{"compound": "Cs2In2Sb3 (cesium indium antimonide)", "space_group": "P21/c", "method": "r²SCAN+rVV10", "bulk modulus [GPa]": 21}